Calculated properties

r²SCAN on r²SCAN+rVV10 geometries predicts that a polar o-phase (Pca21) Hf0.5Zr0.5O2 (001) film with 6 layers of metal ions and vacuum on both sides (polar axis c, Hf and Zr in alternate planes, 1×2 cell, with 2 × (OH⁻ added on the positive face and H⁺ added on the negative face), doped with 1 Si for Hf per 53 Å² cell, dopants in the outermost cation layer at the polarization's negative face) (remark: the same calculation in r2SCAN+rVV10 missed its lab check; includes a lasting rearrangement of the host; the doped film is only metastable with the dopants in the middle) has a seg. energy vs. mid-slab position (negative = favourable) of -2.006 eV per Si.
PBEsol on r²SCAN+rVV10 geometries gives a free-standing HfO2 slab (parent phase: tetragonal P42/nmc, orientation: (101), cation layers: 6) (indexed on a 3.6 × 3.6 × 5.2 Å cell, bare, doped with 1 Si for Hf per 45 Å² cell, dopants in the outermost cation layer) (remark: the same calculation in r2SCAN+rVV10 missed its lab check; the doped film is only metastable) a seg. energy vs. mid-slab position (negative = favourable) of -0.132 eV per Si.